a Σ11(113) grain boundary in Cu with S for its tight atom
functional: r²SCAN (on a learned potential's structure, mesh ang: 32)
ΔE_seg per defect: -0.25 eV

Ru (101̄3) grain boundary with O at interstitial site 1
functional: r²SCAN (on a learned potential's structure, mesh ang: 32)
ΔE_seg per defect: -0.81 eV